First-principles data

r2SCAN+rVV10 run on fluorinated α-Al2O3(0001), with 10.2 F per nm², ligand transfer F* + HI → I* + HF, which hands I to a top Al atom (originally bonded to 2 O and 2 F), 1.37 nm² cell (remark: the starting site has a lower form) finished: new I–Al bond length in the product = 2.43 Å